Computed values

Within B2GP-PLYP-D3(BJ)//ωB97X-D3(BJ), gaseous Si(OH)3(OMe) (name: trihydroxy(methoxy)silane) (remark: not checked against measurements) is found to have a vertical ionization energy of 11.06 eV and an adiabatic ionization energy of 10.02 eV.

the Si0.5Ge0.5(100)-(2×1):H surface (one H on each dimer atom) with 6.5 O per nm² then adsorbed (1.23 nm² surface cell) was studied in r²SCAN+rVV10 (remark: a rebuilt layer, which a real surface needn't reach; one random arrangement of the alloy), where its mean Bader charge before the modification (surface Ge bonded to 1 O of the added atoms) equals 0.14 e, its mean Bader charge after the modification (surface Ge bonded to 1 O of the added atoms) equals 0.82 e, its mean length of the intact back bonds to Ge, Si before the modification (surface Ge bonded to 1 O of the added atoms) equals 2.421 Å and its mean length of the intact back bonds to Ge, Si after the modification (surface Ge bonded to 1 O of the added atoms) equals 2.384 Å.

A Ga atom (bonded to 5 O at 1.83 to 2.13 Å) in amorphous phase of In-Ga-Zn-O with 4:1:1 cation stoichiometry (defect-free, melt-quenched sample 2) was studied in r²SCAN with semicore states (remark: such values missed their lab check; a learned potential made the glass), where its quadrupole coupling C_Q of ⁷¹Ga equals -27.1 MHz.

Within r²SCAN+rVV10, the band of the scissor of CH2 bonded to two C (mixed with the antisymmetric deformation of CH3 bonded to O; one mode per cell) at the reacting site after the step Si-H* + Si(nPr)(OMe)3 → Si-Si(nPr)(OMe)2* + MeOH on Si(100)-(2×1), with one H on each dimer atom (1.2 nm² cell) (remark: the product may have lower forms) is found to have a share of the named motion in the band of 47 %.

An In atom (bonded to 5 O at 2.04 to 2.25 Å) in non-crystalline InGaZnO4 formed by cooling at 270 kelvin per picosecond (defect-free, melt-quenched sample 3) was studied in LAK on r²SCAN geometries (remark: such values missed their lab check, which had only other elements; a learned potential made the glass), where its quadrupole coupling C_Q of ¹¹⁵In equals -212 MHz.

a parallel bilayer of PtSe2 on SnS2 midway between AbC AbC and AbC BcA stacking (site order bottom to top, uppercase = anion, coherently strained layers) was studied in r²SCAN+rVV10 (remark: not checked against measurements), where its energy relative to AbC AbC stacking equals 15.26 meV per unit cell, its interlayer spacing between the facing atomic planes equals 3.184 Å and its electrostatic potential step (vacuum above minus below) equals -34.6 mV.

A C atom (in C8H10O2Ru; bonded to 2 H, C and Ru; one of 2 alike) of reacted tricarbonyl(2,3-dimethylbutadiene)ruthenium (split into C8H10O2Ru (on Mo) and CO (on Mo)) on pristine Mo(110) (surface coverage 0.89 nm⁻²) was studied in RPBE ΔSCF on r²SCAN+rVV10 geometries (remark: its lab check passed, but had no case like this; other products may be lower), where its core-level C 1s binding energy (from the Fermi level, calibrated to one measured line) equals 283.72 eV.

Within detailed balance with unit sticking on r²SCAN+rVV10//rev-vdW-DF2, Ta(CH3)3Cl2_ad on N-term. ε-TaN(10-11) (remark: the same calculation in rev-vdW-DF2 missed its lab check on binding energies; some starts fell apart, so it may be short-lived) is found to have a log10 of the desorption rate constant in s⁻¹ (200 °C) of -19.5, a log10 of the desorption rate constant in s⁻¹ (300 °C) of -12.6 and a log10 of the desorption rate constant in s⁻¹ (400 °C) of -7.7.

the gas-phase reaction MoHF3 → MoF2 + HF was studied in CCSD(T)//PBE0-D3(BJ) (remark: not checked against measurements), where its reaction enthalpy at 298 K equals 198.3 kJ/mol.

Within HSE06 ΔSCF on r²SCAN+rVV10 geometries, a C atom (bonded to 2 O and C) of intact adsorbed EtCOOH on amorphous HfO2 with 6.7 OH per nm² (coverage 0.84 per nm²) (remark: not checked against measurements; one small patch, and a learned potential made the glass; less sure, as electrons probably drifted into a level that the hole pulls down) is found to have a core-level C 1s binding-energy shift (relative to C bonded to 2 O and C in gaseous EtCOOH) of -1.00 eV.

Au_i diffusion in 4H-carborundum (path: the lowest for long-range travel within one plane, charge +1) was studied in r2SCAN meta-GGA (remark: a rival form or path lies close; not checked against measurements), where its migration barrier at a hydrostatic volume change of -1.5% equals 1.057 eV, its migration barrier at a hydrostatic volume change of +1.5% equals 0.946 eV, its migration barrier at -2% biaxial strain in the (001) plane equals 1.491 eV, its migration barrier at +2% biaxial strain in the (001) plane equals 0.892 eV, its migration barrier at -1% strain under uniaxial stress along [100] in the most favourable orientation equals 1.020 eV and its migration barrier at +1% strain under uniaxial stress along [100] in the most favourable orientation equals 0.937 eV.

the gas-phase reaction Mg(NEt2)2 → Mg(NHEt)(NEt2) + C2H4 was studied in ωB97M(2)//PBE0-D3(BJ) (remark: not checked against measurements), where its reaction enthalpy at 298 K equals 86.1 kJ/mol.

Within B2GP-PLYP-D3(BJ)//ωB97X-D3(BJ), the gas-phase dissociative electron attachment e⁻ + ZrCp(NMe2) → ZrCp⁻ + NMe2 (remark: not checked against measurements) is found to have a thermochemical threshold energy at 0 K of 3.34 eV.

(CH3)3CN adsorbed on Si-terminated Mo3Si(110) was studied in rev-vdW-DF2, where its net Bader charge on the adsorbate equals -1.17 e, its work function change on adsorption (one adsorbate per 1.35 nm²) equals -0.42 eV and its highest harmonic wavenumber of the adsorbate equals 3015 cm-1.

gaseous Ru(C6H6)(dmbd) (dmbd: 2,3-dimethylbutadiene) was studied in PBE0-D3(BJ), where its shortest Ru-C distance (centre to ligand) equals 2.128 Å, its longest Ru-C distance (centre to ligand) equals 2.222 Å, its intrinsic atomic orbital charge on the central Ru equals 0.60 e and its Bader charge on the central Ru equals 0.64 e.

RuO4 adsorbed on a full inhibitor layer of HCOOH (bound by HCOOH + OH* → CHO2* + H2O; 4.1 per nm²), less one molecule per cell, on amorphous SiO2 with 4.1×10¹⁴ OH/cm² (10 Pa gas pressure, 1.45 nm² cell) was studied in transition-state theory on optB88-vdW//r²SCAN+rVV10 (remark: not checked against measurements; one patch of a glass that a learned potential made; the slab has a lower form; with estimated vibrations), where its log10 of the equilibrium fractional coverage by the intact molecule, ignoring reactions (250 °C) equals -5.0.

Within ωB97X-D3(BJ), gaseous AlMeBr (name: bromo(methyl)aluminium) is found to have a Al-C distance of 1.962 Å, a Al-Br distance of 2.276 Å and a Br-Al-C angle of 115 degrees.

tetragonal (P42/nmc) HfO2 with Y on 6.25% of the cation sites and compensating vacancies on 1.56% of the O sites, with the dopants filling adjacent cation planes in turn, normal to the polar phase's c axis (stress-free, Hf30Y2O63 cell) was studied in HSE06 hybrid DFT (remark: the same calculation in r2SCAN+rVV10 missed its lab check; the tetragonal cell is distorted, and is tetragonal only on average; the cell is held, and may deform if free), where its mean static permittivity (at fixed strain) equals 45.0, its lowest principal static permittivity (at fixed strain) equals 22.3, its middle principal static permittivity (at fixed strain) equals 41.6 and its highest principal static permittivity (at fixed strain) equals 71.0.

Bis(acetylacetonato)dioxomolybdenum adsorbed on a full inhibitor layer of acetic acid (bound by AcOH + NH2* → C2H3O2* + NH3; 4.3 per nm²), less one molecule per cell, on amorphous Si3N4 surface with 4.3 NH2 nm⁻² and 4.3 NH nm⁻² (1.16 nm² supercell) was studied in optB88-vdW//r²SCAN+rVV10 (remark: not checked against measurements; crowded by its periodic images; one patch of a glass that a learned potential made; the slab has a lower form), where its molecular adsorption energy (negative if bound) equals -1.33 eV.

The removal of one surface atom as Ti(g) on initially bare TiN(100), after adsorbing 16.8 Br per nm² (0.71 nm² cell) was studied in rev-vdW-DF2//r²SCAN+rVV10 (remark: not checked against measurements; a rebuilt layer, which a real surface needn't reach; an upper bound; the slab may be too thin), where its removal energy (at the easiest site found, with any ligands taken from the surface) equals 11.23 eV.

Within optB88-vdW//rev-vdW-DF2, the reaction cyclo[CH(SiI3)CHCHCHCH]* → cyclo[CH(SiI2)CHCHCHCH]* + I* on Si-terminated TiSi(210) (axes b < c < a) (remark: not checked against measurements) is found to have a reaction energy (each species adsorbed separately) of -1.19 eV.

Tricarbonyl(trimethylenemethane)ruthenium adsorbed on a full inhibitor layer of 1,2,4-triazole (bound by triazole → C2H3N3*; 3.8 per nm²) on bare Ru(0001) surface (10 Pa gas pressure, 1.57 nm² cell) was studied in transition-state theory on optB88-vdW//r²SCAN+rVV10 (remark: not checked against measurements; the adsorbed precursor has a lower state, perhaps behind a barrier; with estimated vibrations), where its log10 of the equilibrium fractional coverage by the intact molecule, ignoring reactions (250 °C) equals -6.9.

a single gas-phase pair of neutral Se and Mo atoms (vs. Ecm, classical scattering on the repulsive part of V(r), lowest state found) was studied in scalar-relativistic r²SCAN (remark: not checked against measurements), where its momentum-transfer cross section (at 100 eV) equals 4.60 Å², its momentum-transfer cross section (at 300 eV) equals 2.88 Å², its momentum-transfer cross section (at 1000 eV) equals 1.53 Å² and its momentum-transfer cross section (at 3000 eV) equals 0.816 Å².

Within binary-encounter-Bethe (BEB) theory on Hartree-Fock orbitals with an ωB97M-V threshold, gaseous As(CF3)3 (name: tris(trifluoromethyl)arsine) (remark: not checked against measurements) is found to have an electron-impact ionization rate coefficient (Maxwellian electrons, kT = 2 eV) of 6.5e-17 m³/s, an electron-impact ionization rate coefficient (Maxwellian electrons, kT = 3 eV) of 7.2e-16 m³/s, an electron-impact ionization rate coefficient (Maxwellian electrons, kT = 5 eV) of 6.8e-15 m³/s and an electron-impact ionization rate coefficient (Maxwellian electrons, kT = 10 eV) of 5.4e-14 m³/s.